Calculated properties

compound, case, theory, remark, result
clean RuAl(110) surface, "ordered monolayer of the thiol C6H6S (R-SH → RS* + ½ H2, R = phenyl)", BEEF-vdW on rev-vdW-DF2 geometries, "not checked against measurements; r2SCAN+rVV10's magnetism here may be an artefact; a small difference, which magnifies errors; at one density or more, a ring has leant over, and binds through its carbons", "reaction energy per added molecule (on going from 3.19 to 3.99 per nm², negative if favourable) -0.3 eV"
bare monoclinic ZrO2(001) substrate, "ordered monolayer of the phosphonic acid C10H6F17O3P (R-PO(OH)2 → RPO3H* + H*, R = 1H,1H,2H,2H-perfluorodecyl, H* on a surface anion)", BEEF-vdW on rev-vdW-DF2 geometries, "not checked against measurements; the surface may rebuild to a lower form; a small difference, which magnifies errors; at one density or more, protons moved, so the layer isn't quite the equation's product; at one density or more, includes a rearrangement of the surface", "reaction energy per added molecule (on going from 2.48 to 3.73 per nm², negative if favourable) -3.1 eV"
bare Ag(111) substrate, "ordered monolayer of the phosphonic acid C12H11O3P (R-PO(OH)2 → RPO3H* + ½ H2, R = biphenyl-4-yl)", BEEF-vdW on rev-vdW-DF2 geometries, "not checked against measurements; a small difference, which magnifies errors", "reaction energy per added molecule (on going from 3.47 to 3.97 per nm², negative if favourable) -0.9 eV; reaction energy per added molecule (on going from 3.97 to 4.63 per nm², negative if favourable) -1.1 eV"
bare Ir(111) substrate, "ordered monolayer of the phosphonic acid C11H26NO3P (R-PO(OH)2 → RPO3H* + ½ H2, R = 11-aminoundecyl)", optB88-vdW on rev-vdW-DF2 geometries, "not checked against measurements; a thicker slab probably binds a little more strongly; a small difference, which magnifies errors", "reaction energy per added molecule (on going from 3.93 to 4.49 per nm², negative if favourable) -2.6 eV; reaction energy per added molecule (on going from 4.49 to 5.24 per nm², negative if favourable) -1.8 eV"
"α-Al2O3(1-102), hydroxylated with 4.1 singly coordinated (terminal) OH and 4.1 bridging OH per nm²", "ordered monolayer of the aminosilane C10H17NSi (O-H* + R-SiMe2(NMe2) → O-SiMe2R* + HNMe2, R = phenyl)", BEEF-vdW on rev-vdW-DF2 geometries, "not checked against measurements; a small difference, which magnifies errors", "reaction energy per added molecule (on going from 2.05 to 2.74 per nm², negative if favourable) -0.6 eV"
bare rutile SnO2(110), "ordered monolayer of the carboxylic acid C7H6O2 (R-COOH → RCOO* + H*, R = phenyl, H* on a surface anion)", BEEF-vdW on rev-vdW-DF2 geometries, "not checked against measurements; sensitive to the slab's thickness; a small difference, which magnifies errors", "reaction energy per added molecule (on going from 2.33 to 3.11 per nm², negative if favourable) -1.6 eV; reaction energy per added molecule (on going from 3.11 to 4.66 per nm², negative if favourable) -0.8 eV"
bare MgO(100), "ordered monolayer of the carboxylic acid C11H5F17O2 (R-COOH → RCOO* + H*, R = 1H,1H,2H,2H-perfluorodecyl, H* on a surface anion)", BEEF-vdW on rev-vdW-DF2 geometries, "not checked against measurements; a small difference, which magnifies errors", "reaction energy per added molecule (on going from 2.84 to 3.25 per nm², negative if favourable) -2.4 eV; reaction energy per added molecule (on going from 3.25 to 3.79 per nm², negative if favourable) -1.4 eV"
clean AlN(10-10) surface, "ordered monolayer of the phosphonic acid C11H25O3P (R-PO(OH)2 → RPO3H* + H*, R = undecyl, H* on a surface anion)", optB88-vdW on rev-vdW-DF2 geometries, "not checked against measurements; a small difference, which magnifies errors; at one density or more, protons moved, so the layer isn't quite the equation's product; at one density or more, the molecules pull a cation off the surface, and may etch it", "reaction energy per added molecule (on going from 3.24 to 4.32 per nm², negative if favourable) -4.5 eV"
clean rutile GeO2 (110) surface, "ordered monolayer of the alcohol C8H18O (R-OH → RO* + H*, R = octyl, H* on a surface anion)", r2SCAN+rVV10 on rev-vdW-DF2 geometries, "not checked against measurements; sensitive to the slab's thickness; a small difference, which magnifies errors; at one density or more, protons moved, so the layer isn't quite the equation's product", "reaction energy per added molecule (on going from 2.80 to 3.74 per nm², negative if favourable) -2.0 eV; reaction energy per added molecule (on going from 3.74 to 4.20 per nm², negative if favourable) -0.9 eV"
bare Ni(111) substrate, "ordered monolayer of the carboxylic acid C12H24O2 (R-COOH → RCOO* + ½ H2, R = undecyl)", BEEF-vdW on rev-vdW-DF2 geometries, "not checked against measurements; a small difference, which magnifies errors", "reaction energy per added molecule (on going from 3.85 to 4.81 per nm², negative if favourable) -0.9 eV; reaction energy per added molecule (on going from 4.81 to 5.50 per nm², negative if favourable) -0.1 eV"
bare Rh(111) substrate, "ordered monolayer of the alkyne C8H6 (R-C≡CH → RCC* + ½ H2, R = phenyl)", r2SCAN+rVV10 on rev-vdW-DF2 geometries, "not checked against measurements; a small difference, which magnifies errors", "reaction energy per added molecule (on going from 3.22 to 4.02 per nm², negative if favourable) -2.8 eV; reaction energy per added molecule (on going from 4.02 to 4.60 per nm², negative if favourable) -1.5 eV"
clean ZrN(100) surface, "ordered monolayer of the carboxylic acid C9H18O2 (R-COOH → RCOO* + ½ H2, R = octyl)", BEEF-vdW on rev-vdW-DF2 geometries, "not checked against measurements; a small difference, which magnifies errors", "reaction energy per added molecule (on going from 3.18 to 3.82 per nm², negative if favourable) -3.3 eV; reaction energy per added molecule (on going from 3.82 to 4.77 per nm², negative if favourable) -3.0 eV"
clean NiAl(110) surface, "ordered monolayer of the alkyne C20H38 (R-C≡CH → RCC* + ½ H2, R = octadecyl)", r2SCAN+rVV10 on rev-vdW-DF2 geometries, "not checked against measurements; a small difference, which magnifies errors", "reaction energy per added molecule (on going from 3.46 to 4.33 per nm², negative if favourable) -3.5 eV"
bare Re(0001) substrate, "ordered monolayer of the amine C10H6F17N (R-NH2 → RNH2*, R = 1H,1H,2H,2H-perfluorodecyl)", optB88-vdW on rev-vdW-DF2 geometries, "not checked against measurements; a small difference, which magnifies errors", "reaction energy per added molecule (on going from 2.54 to 3.05 per nm², negative if favourable) -1.6 eV; reaction energy per added molecule (on going from 3.05 to 3.81 per nm², negative if favourable) -2.2 eV"
bare Ta(110) substrate, "ordered monolayer of the thiol C6HF5S (R-SH → RS* + ½ H2, R = pentafluorophenyl)", r2SCAN+rVV10 on rev-vdW-DF2 geometries, "not checked against measurements; a small difference, which magnifies errors; at one density or more, a packing with broken molecules is lower, so the layer may not last", "reaction energy per added molecule (on going from 3.72 to 4.35 per nm², negative if favourable) -3.3 eV"
bare Cu(110) substrate, "ordered monolayer of the amine C8H19N (R-NH2 → RNH2*, R = octyl)", r2SCAN+rVV10 on rev-vdW-DF2 geometries, "not checked against measurements; a thicker slab binds a little more weakly; a small difference, which magnifies errors", "reaction energy per added molecule (on going from 3.72 to 4.46 per nm², negative if favourable) -1.0 eV; reaction energy per added molecule (on going from 4.46 to 5.58 per nm², negative if favourable) -1.2 eV"
bare Al(111), "ordered monolayer of the phosphonic acid C12H24F3O3P (R-PO(OH)2 → RPO3H* + ½ H2, R = 12,12,12-trifluorododecyl)", optB88-vdW on rev-vdW-DF2 geometries, "not checked against measurements; a thicker slab binds a little more weakly; a small difference, which magnifies errors", "reaction energy per added molecule (on going from 3.63 to 4.15 per nm², negative if favourable) -3.9 eV; reaction energy per added molecule (on going from 4.15 to 4.84 per nm², negative if favourable) -3.6 eV"
bare β-Mo2N-type tetragonal W2N(001), "ordered monolayer of the thiol C18H38S (R-SH → RS* + ½ H2, R = octadecyl)", r2SCAN+rVV10 on rev-vdW-DF2 geometries, "not checked against measurements; the uncoated surface has a lower, rebuilt form; a small difference, which magnifies errors", "reaction energy per added molecule (on going from 3.64 to 5.46 per nm², negative if favourable) -3.6 eV"
bare wurtzite ZnO(10-10), "ordered monolayer of the thiol C11H24OS (R-SH → RS* + H*, R = 11-hydroxyundecyl, H* on a surface anion)", BEEF-vdW on rev-vdW-DF2 geometries, "not checked against measurements; a small difference, which magnifies errors", "reaction energy per added molecule (on going from 2.98 to 3.98 per nm², negative if favourable) -2.1 eV; reaction energy per added molecule (on going from 3.98 to 4.47 per nm², negative if favourable) -1.4 eV"
H-covered diamond(111) with one H per top C site, "ordered monolayer of the alkene C12H7F17 (C-H* + R-CH=CH2 → C-CH2CH2R*, R = 1H,1H,2H,2H-perfluorodecyl)", rev-vdW-DF2, "not checked against measurements; a small difference, which magnifies errors", "reaction energy per added molecule (on going from 2.61 to 3.04 per nm², negative if favourable) -1.7 eV; reaction energy per added molecule (on going from 3.04 to 3.65 per nm², negative if favourable) -0.3 eV"
bare Mo(110), "ordered monolayer of the phosphonic acid C11H26NO3P (R-PO(OH)2 → RPO3H* + ½ H2, R = 11-aminoundecyl)", r2SCAN+rVV10 on rev-vdW-DF2 geometries, "not checked against measurements; a small difference, which magnifies errors", "reaction energy per added molecule (on going from 3.58 to 4.09 per nm², negative if favourable) -4.3 eV; reaction energy per added molecule (on going from 4.09 to 4.77 per nm², negative if favourable) -5.1 eV"
clean hexagonal La2O3(0001) slab, "ordered monolayer of the carboxylic acid C11H5F17O2 (R-COOH → RCOO* + H*, R = 1H,1H,2H,2H-perfluorodecyl, H* on a surface anion)", optB88-vdW on rev-vdW-DF2 geometries, "not checked against measurements; a small difference, which magnifies errors; at one density or more, includes a rearrangement of the surface", "reaction energy per added molecule (on going from 2.49 to 2.99 per nm², negative if favourable) -2.7 eV; reaction energy per added molecule (on going from 2.99 to 3.74 per nm², negative if favourable) -3.9 eV"
clean rutile TiO2 (110) surface, "ordered monolayer of the carboxylic acid C11H5F17O2 (R-COOH → RCOO* + H*, R = 1H,1H,2H,2H-perfluorodecyl, H* on a surface anion)", r2SCAN+rVV10 on rev-vdW-DF2 geometries, "not checked against measurements; sensitive to the slab's thickness; a small difference, which magnifies errors", "reaction energy per added molecule (on going from 2.09 to 2.61 per nm², negative if favourable) -2.7 eV"
bare Co(0001) substrate, "ordered monolayer of the phosphonic acid C12H24F3O3P (R-PO(OH)2 → RPO3H* + ½ H2, R = 12,12,12-trifluorododecyl)", r2SCAN+rVV10 on rev-vdW-DF2 geometries, "not checked against measurements; a small difference, which magnifies errors", "reaction energy per added molecule (on going from 3.17 to 3.81 per nm², negative if favourable) -3.1 eV; reaction energy per added molecule (on going from 3.81 to 4.76 per nm², negative if favourable) -2.6 eV"
"bare WC(0001), ending in W", "ordered monolayer of the carboxylic acid C19H38O2 (R-COOH → RCOO* + ½ H2, R = octadecyl)", r2SCAN+rVV10 on rev-vdW-DF2 geometries, "not checked against measurements; a small difference, which magnifies errors; at one density or more, a carboxylate has bent over, and binds through its carbon too", "reaction energy per added molecule (on going from 3.90 to 4.55 per nm², negative if favourable) -4.2 eV; reaction energy per added molecule (on going from 4.55 to 5.47 per nm², negative if favourable) -3.9 eV"
bare Pt(111) substrate, "ordered monolayer of the alkyne C6H10 (R-C≡CH → RCC* + ½ H2, R = butyl)", r2SCAN+rVV10 on rev-vdW-DF2 geometries, "not checked against measurements; a small difference, which magnifies errors; at one density or more, includes a rearrangement of the surface", "reaction energy per added molecule (on going from 3.75 to 4.28 per nm², negative if favourable) -1.8 eV; reaction energy per added molecule (on going from 4.28 to 5.00 per nm², negative if favourable) -1.7 eV"
"fully OH-capped 4H-SiC(0001) surface, one OH per topmost Si", "ordered monolayer of the silanetriol C2H8O3Si (O-H* + R-Si(OH)3 → O-Si(OH)2R* + H2O, R = ethyl)", rev-vdW-DF2, "not checked against measurements; on the hexagonally stacked one of this polytype's two terraces; the silanes aren't cross-linked; a small difference, which magnifies errors", "reaction energy per added molecule (on going from 3.49 to 4.07 per nm², negative if favourable) 0.7 eV; reaction energy per added molecule (on going from 4.07 to 4.88 per nm², negative if favourable) 2.4 eV"
H-passivated Si(110) surface with one H per top-layer Si, "ordered monolayer of the alkyne C20H38 (Si-H* + R-C≡CH → Si-CH=CHR*, R = octadecyl)", r2SCAN+rVV10 on rev-vdW-DF2 geometries, "not checked against measurements; a small difference, which magnifies errors", "reaction energy per added molecule (on going from 3.19 to 4.79 per nm², negative if favourable) -3.5 eV"
"bare CoSi2(111), ending in a Si-Co-Si trilayer", "ordered monolayer of the amine C4H11N (R-NH2 → RNH2*, R = butyl)", r2SCAN+rVV10 on rev-vdW-DF2 geometries, "not checked against measurements; a small difference, which magnifies errors; at one density or more, not every molecule is bonded to the surface", "reaction energy per added molecule (on going from 3.28 to 4.10 per nm², negative if favourable) -0.7 eV; reaction energy per added molecule (on going from 4.10 to 5.47 per nm², negative if favourable) -0.5 eV"
clean RuO2(110) surface, "ordered monolayer of the sulfonic acid C8H18O3S (R-SO3H → RSO3* + H*, R = octyl, H* on a surface anion)", BEEF-vdW on rev-vdW-DF2 geometries, "not checked against measurements; r2SCAN+rVV10's magnetism here may be an artefact; a small difference, which magnifies errors; at one density or more, without spin, though the layer may be magnetic", "reaction energy per added molecule (on going from 2.55 to 3.40 per nm², negative if favourable) -1.0 eV"
bare Nb(110) substrate, "ordered monolayer of the amine C12H27N (R-NH2 → RNH2*, R = dodecyl)", BEEF-vdW on rev-vdW-DF2 geometries, "not checked against measurements; a small difference, which magnifies errors", "reaction energy per added molecule (on going from 3.72 to 4.34 per nm², negative if favourable) -2.0 eV; reaction energy per added molecule (on going from 4.34 to 5.21 per nm², negative if favourable) -0.5 eV"